Simulation summary

RPBE//rev-vdW-DF2 gives the reaction Ni(cyclo[CCHCHCHCH])(CH2CHCH2)* → Ni(CH2CHCH2)* + cyclo[CCHCHCHCH]* on Ni/Si-terminated NiSi(111) (remark: the barrier may be far too high, as the path may not begin at the reactant's lowest pose; DFT didn't follow the whole path) an activation barrier relative to the adsorbed reactant of 0.52 eV.